| formula | symmetry | case | theory | theoretical band gap [eV] | experimental value |
|---|---|---|---|---|---|
| C40 TaSi$_{2}$ | P6$_{4}$22 | (11-20) slab, t$_{film}$ = 10.3 Å | HSE06 hybrid DFT | 0.00 | bulk TaSi2 (P6222): band gap = 0 eV (a metal, no gap) |